Simulation summary

Al self-diffusion along the Σ3 (112)[1-10] symmetric tilt grain boundary in fcc Al was studied in RPBE (remark: the same calculation in r2SCAN missed its lab check), where its migration barrier of the Al vacancy (along [1-10]) equals 0.33 eV, its migration barrier of the Al vacancy (along [11-1]) equals 0.44 eV, its migration barrier of the Al self-interstitial (along [1-10]) equals 0.29 eV and its migration barrier of the Al self-interstitial (along [11-1]) equals 0.30 eV. Al self-diffusion along the coincidence interface of Al(111) with Ti-terminated TiN(111) (matched at 13:12 surface cells, rotated by 16.1°, TiN strained by -1.7% and -1.7%) was studied in GGA-PBEsol (remark: the same calculation in r2SCAN missed its lab check; an idealized interface), where its migration barrier of the Al vacancy (along [-101]) equals 0.43 eV, its migration barrier of the Al vacancy (along [1-21]) equals 0.43 eV, its migration barrier of the Al self-interstitial (along [-101]) equals 0.21 eV and its migration barrier of the Al self-interstitial (along [1-21]) equals 0.21 eV.